compound & space group & case & theory & result & observed \\
\hline
PtNiGe2 & Pmn21 & (100) surface, 7.2 Å film & PET-MAD-S 1.6 (machine-learned potential) & surface energy γ 1.37 J/m² & - \\
cubic silicon nitride & - & - & rev-vdW-DF2 & calculated energy band gap 3.40 eV & band gap = 5.05 eV (γ, spinel) \\
rock-salt scandium nitride (001) & - & 9.0 Å thick film & SevenNet-l3i5 (machine-learned potential) & surface energy γ 1.11 J/m² & - \\
BiSbSeTe$_{2}$ & - & two-dimensional (2D) nanosheet & LDA & ionization energy 5.43 eV & - \\
BaPtSb (barium platinum antimonide) & P$\bar{6}$m2 & iron at the platinum position, sublattice concentration 1/8 & PBE & electronic DOS in a window of about ±0.4 eV centered on the Fermi energy 0.565 states/eV per atom; spin polarization around the Fermi energy -10.97 %; net spin magnetization integrated over the cell 3.174 Bohr magnetons; maximum site-projected spin moment 2.709 Bohr magnetons & - \\
KSbSe2 & P2/c & (001) surface, 6.3 Å film & rev-vdW-DF2 & electron affinity (EA) 3.97 eV & - \\
Ge$_{2}$SbAuTe$_{5}$ (11$\bar{2}$0) & P3m1 & 6.5 Å thick film & PBE & mean nearest-neighbor separation 2.729 Å; film thickness (nucleus to nucleus) 4.370 Å; shortest nearest-neighbor distance 2.617 Å & - \\
SnHfSSe$_{3}$ & P3m1 & neutral hafnium-site vacancy, 24-atom supercell, referenced to the pure elements & PBE+D3(BJ) & defect formation energy 6.99 eV & - \\